Q: What does GGA-PBEsol give for Fe₅Sn (space group No. 12) (ferromagnetic configuration)?
A: The density of states within about 0.2 eV of the Fermi level is 0.702 states/eV per atom, the spin polarisation near the Fermi level is -17.73 % and the largest spin moment on one atom is 2.395 μB.

Q: What does WC give for MoCo (space group Pm-3m) (on the lattice of TiCo)?
A: The density of states within about 0.2 eV of the Fermi level is 1.634 states/eV per atom, the mean Fermi velocity is 3.121 10⁵ m/s, the spin polarisation near the Fermi level is -27.41 % and the largest spin moment on one atom is 1.488 μB.

Task: estimate the r²SCAN result for LaPtIn₄Ga₂ (space group No. 123).
Answer: density of states within about 0.2 eV of the Fermi level 0.273 states/eV per atom

Task: estimate the GGA-PBEsol result for Zr5Se4 (space group I4/m).
Answer: density of states within about 0.2 eV of the Fermi level 0.644 states/eV per atom

Task: estimate the r²SCAN result for Fe₅Co₂Ni (space group No. 160) ((0001) plane strained biaxially by +3.6%, remaining dimensions unchanged).
Answer: density of states within about 0.2 eV of the Fermi level 0.668 states/eV per atom, spin polarisation near the Fermi level -56.75 %, largest spin moment on one atom 3.091 μB, energy relative to the unstrained cell 38.61 meV/atom and mean in-plane stress, positive in tension 13.88 GPa

Task: estimate the PBEsol+SOC result for ReNi₇ (space group No. 225).
Answer: density of states within about 0.2 eV of the Fermi level 1.580 states/eV per atom, largest spin moment on one atom 0.587 μB and largest orbital moment on one atom, in size 0.058 μB

Task: estimate the HSE result for PbSn₂ZnS₄ (space group No. 10).
Answer: density of states within about 0.2 eV of the Fermi level 0.031 states/eV per atom

Task: estimate the LDA (VWN) result for Co₂Al₂Ge (space group No. 164).
Answer: density of states within about 0.2 eV of the Fermi level 0.621 states/eV per atom